Task: estimate the DFT-r2SCAN result for LiBaMoN3 (space group Cmcm).
Answer: enthalpy of formation -0.88 eV per atom

Task: estimate the DFT-r2SCAN result for In7Sn5Bi (space group Cm).
Answer: enthalpy of formation 0.07 eV per atom

Q: What does DFT-r2SCAN give for MnCuZn2 (space group Fm-3m)?
A: The enthalpy of formation is -0.09 eV per atom.

Q: What does DFT-r2SCAN give for PaVO4F (space group C2/m)?
A: The enthalpy of formation is -3.31 eV per atom.